Relaxed structures from a DFT study of these cases:
- the reaction Ba* + F* + CH3OH(g) → Ba(OCH3)* + HF(g) at a top Ba atom (originally bonded to 7 F) on BaF2(111)
- the reaction Ba(OCH3)* + F* → Ba vacancy + BaF(OCH3)(g) at a top Ba atom (originally bonded to 7 F) on BaF2(111)
- the reaction Ba* + 2 F* → Ba vacancy + BaF2(g) at a top Ba atom (originally bonded to 7 F) on BaF2(111)
- the reaction Ba* + 2 F* + CH3OH(g) → Ba vacancy + BaF(OCH3)(g) + HF(g) at a top Ba atom (originally bonded to 7 F) on BaF2(111)
- the etch reaction BaF2(s) + CH3OH(g) → BaF(OCH3)(g) + HF(g) of bulk BaF2 (Fm-3m)
- the reaction Ba* + F* + Si(CH3)3(OCH3)(g) → Ba(OCH3)* + SiF(CH3)3(g) at a top Ba atom (originally bonded to 7 F) on BaF2(111)
- the reaction Ba* + 2 F* + Si(CH3)3(OCH3)(g) → Ba vacancy + BaF(OCH3)(g) + SiF(CH3)3(g) at a top Ba atom (originally bonded to 7 F) on BaF2(111)
- a top Ba atom (originally bonded to 7 F) carrying 1 OCH3 (the surface has 1 F fewer) on BaF2(111)

They can include metastable forms and reference structures, such as a clean host or a free molecule. Learned potentials proposed many of the starting structures, and made any amorphous part.

A slab (27 Ba, 1 C, 53 F, 3 H and 1 O atoms), relaxed in r2SCAN+rVV10 with the first 18 atoms held:
85
Lattice="13.0726 0 0 6.5363 11.3212 0 0 0 27.5" pbc="T T F"
F 0 -0.001 6
F 4.357 -0.001 6
F 8.715 -0.001 6
F 2.179 3.773 6
F 6.536 3.773 6.001
F 10.894 3.773 6.001
F 4.357 7.547 6.001
F 8.715 7.547 6.001
F 13.072 7.547 6
Ba 4.357 2.515 6.801
Ba 8.715 2.515 6.802
Ba 13.072 2.515 6.801
Ba 6.536 6.289 6.801
Ba 10.893 6.289 6.801
Ba 15.251 6.289 6.801
Ba 8.715 10.063 6.801
Ba 13.072 10.063 6.801
Ba 17.43 10.063 6.801
F 2.179 1.258 7.706
F 6.535 1.256 7.707
F 10.893 1.257 7.707
F 4.357 5.031 7.706
F 8.715 5.032 7.707
F 13.072 5.031 7.708
F 6.537 8.804 7.705
F 10.894 8.806 7.706
F 15.251 8.804 7.707
F 4.357 2.515 9.437
F 8.715 2.514 9.435
F 13.073 2.515 9.437
F 6.535 6.289 9.437
F 10.894 6.288 9.434
F 15.251 6.289 9.435
F 8.715 10.063 9.435
F 13.072 10.063 9.435
F 17.429 10.064 9.436
Ba 2.18 1.258 10.348
Ba 6.537 1.257 10.347
Ba 10.895 1.256 10.348
Ba 4.357 5.033 10.347
Ba 8.714 5.031 10.346
Ba 13.072 5.031 10.348
Ba 6.536 8.804 10.347
Ba 10.893 8.805 10.347
Ba 15.249 8.805 10.347
F 4.356 -0.001 11.259
F 8.715 0 11.26
F 2.181 3.774 11.261
F 6.536 3.772 11.259
F 10.892 3.773 11.26
F 8.717 7.548 11.258
F 13.071 7.544 11.259
F 17.427 7.547 11.259
F 6.536 11.318 11.259
F 6.535 1.247 12.989
F 2.179 1.258 12.99
F 10.894 1.255 12.99
F 4.366 5.036 12.986
F 8.704 5.035 12.984
F 13.072 5.03 12.99
F 6.537 8.791 12.984
F 10.903 8.808 12.988
F 15.241 8.809 12.988
Ba 2.18 3.774 13.896
Ba 6.537 3.766 13.9
Ba 10.891 3.772 13.892
Ba 13.07 7.546 13.897
Ba 8.721 7.551 13.898
Ba 17.421 7.552 13.899
Ba 6.536 11.317 13.894
Ba 10.894 11.32 13.897
Ba 15.249 11.319 13.898
F 4.355 2.513 14.703
F 8.715 2.515 14.7
F 13.072 2.514 14.691
F 10.893 6.286 14.701
F 15.251 6.289 14.701
F 8.715 10.063 14.699
F 13.072 10.061 14.705
F 17.432 10.066 14.701
O 6.533 6.293 14.894
C 6.542 6.277 16.283
H 6.547 5.255 16.713
H 5.661 6.777 16.735
H 7.424 6.784 16.724

A slab (27 Ba, 1 C, 53 F, 3 H and 1 O atoms), relaxed in r2SCAN+rVV10 with the first 18 atoms held:
85
Lattice="13.0726 0 0 6.5363 11.3212 0 0 0 27.5" pbc="T T F"
F 0 -0.001 6
F 4.357 -0.001 6
F 8.715 -0.001 6
F 2.179 3.773 6
F 6.536 3.773 6.001
F 10.894 3.773 6.001
F 4.357 7.547 6.001
F 8.715 7.547 6.001
F 13.072 7.547 6
Ba 4.357 2.515 6.801
Ba 8.715 2.515 6.802
Ba 13.072 2.515 6.801
Ba 6.536 6.289 6.801
Ba 10.893 6.289 6.801
Ba 15.251 6.289 6.801
Ba 8.715 10.063 6.801
Ba 13.072 10.063 6.801
Ba 17.43 10.063 6.801
F 2.179 1.257 7.707
F 6.536 1.257 7.707
F 10.894 1.258 7.707
F 4.357 5.031 7.706
F 8.715 5.031 7.707
F 13.073 5.031 7.706
F 6.535 8.804 7.707
F 10.893 8.805 7.706
F 15.251 8.803 7.706
F 4.358 2.515 9.435
F 8.715 2.514 9.436
F 13.072 2.515 9.436
F 6.536 6.288 9.436
F 10.895 6.289 9.435
F 15.251 6.289 9.436
F 8.715 10.063 9.437
F 13.072 10.064 9.435
F 17.429 10.062 9.436
Ba 2.18 1.257 10.348
Ba 6.538 1.257 10.347
Ba 10.896 1.257 10.349
Ba 4.356 5.033 10.347
Ba 8.715 5.031 10.347
Ba 13.073 5.031 10.346
Ba 6.536 8.805 10.348
Ba 10.892 8.805 10.347
Ba 15.249 8.805 10.347
F 0 -0.001 11.259
F 4.359 0 11.259
F 8.715 -0.001 11.261
F 2.18 3.771 11.26
F 6.536 3.773 11.26
F 10.895 3.774 11.261
F 4.357 7.547 11.26
F 8.714 7.546 11.258
F 13.069 7.548 11.259
F 2.178 1.249 12.988
F 6.536 1.256 12.989
F 10.895 1.256 12.99
F 4.348 5.035 12.986
F 8.716 5.031 12.988
F 13.084 5.038 12.985
F 6.542 8.805 12.989
F 10.884 8.808 12.988
F 15.25 8.794 12.986
Ba 4.355 -0.001 13.897
Ba 2.178 3.765 13.9
Ba 6.536 3.773 13.894
Ba 10.897 3.774 13.894
Ba 4.361 7.55 13.899
Ba 8.713 7.547 13.897
Ba 13.062 7.551 13.898
Ba 6.537 11.318 13.897
Ba 15.251 11.318 13.895
F 4.359 2.514 14.702
F 8.717 2.515 14.69
F 13.071 2.512 14.701
F 6.537 6.286 14.697
F 10.892 6.287 14.703
F 8.716 10.06 14.698
F 13.072 10.066 14.703
F 17.429 10.063 14.698
O 15.244 6.29 14.899
C 15.344 6.315 16.284
H 16.262 6.822 16.65
H 15.369 5.306 16.742
H 14.505 6.843 16.777

A molecule (1 Ba, 1 C, 1 F, 3 H and 1 O atoms), relaxed in r2SCAN+rVV10:
7
pbc="F F F"
Ba 1.304 -1.893 -0.868
F 2.021 -3.044 0.889
O 0.057 -0.06 -0.482
C -0.681 1.01 0.007
H -1.286 1.486 -0.781
H -1.377 0.705 0.804
H -0.037 1.796 0.432
